DFT results

Compound, System, Method, Remark, Result
unsupported 7-cation-layer Hf0.5Zr0.5O2 (100) slab cleaved from the antipolar Pbca phase, "pristine surface, alternating planes of hafnium and zirconium, indexed using lattice parameters 10.0, 5.2 and 5.1 Å", r2SCAN+rVV10, not checked against measurements; the k-mesh can miss a band edge, bulk-based electron affinity of the surface with the higher vacuum level 3.43 eV; bulk-based EA of the surface with the lower E_vac 3.30 eV
a free-standing (110) film of 5 cation layers cut from tetragonal (P42/nmc) HfO2, "indexed on a 3.6 × 3.6 × 5.2 Å cell, bare, held to its symmetry", one-shot HSE06 on r2SCAN+rVV10 orbitals and geometries, not checked against measurements; keeps its phase only while its symmetry is held; the k-mesh can miss a band edge, Eea relative to the bulk conduction-band edge (mean of both sides) 2.65 eV
isolated slab with 6 metal-atom layers built from bulk ferroelectric Pca21 ZrO2 in the (100) orientation, "polar axis along c, 2 NH3 adsorbed on each surface per 26 Å² cell", r2SCAN+rVV10, not checked against measurements; the lowest empty level may be a vacuum state; sensitive to the arrangement of H; the k-mesh can miss a band edge, mean electron affinity of the two faces 0.49 eV; computed band gap Eg (counting any surface states) 3.97 eV